First-principles data

| formula | space group | case | functional | remark | result |
|---|---|---|---|---|---|
| orthorhombic beryllium zinc telluride BeZnTe2 (010) surface | Pmc21 | 7.1 Å thick | HSE06 | - | average distance from each atom to its closest neighbor 2.492 Å; slab thickness between the outermost nuclei 5.047 Å; minimum atomic pair distance r_min 2.474 Å |
| rhombohedral Zr-Mo-Fe compound Zr2MoFe3 | R-3m | Nb_Zr, on 1 of 12 sublattice sites | HSE06 | doubtful: it includes the strain energy of another functional's geometry | energy of substitution 0.4 eV |